orthorhombic Rb3AgH4 (rubidium silver hydride) (Imm2, No. 44) by PBEsol → energy of formation -0.1 eV per atom
tetragonal GeCO4 (I-4, No. 82) by optB86b-vdW → theoretical smallest direct gap 5.023 eV
Ni3Se4 (C2/m), on the lattice of Pd3Se4 by HSE06 → density of states within about 0.2 eV of the Fermi level 0.435 states/eV per atom
orthorhombic La2BiTe (lanthanum bismuth telluride) (Cmme, No. 67) by BEEF-vdW → density of states within about 0.4 eV of the Fermi level 0.715 states/eV per atom